| compound | symmetry | theory | remark | result |
|---|---|---|---|---|
| β-germanium nitride | - | r²SCAN | - | volume per atom 12 Å³/atom |
| CdPbSSe | #156 | GGA-PBEsol | without LO-TO splitting | highest Γ-point phonon frequency 271 1/cm |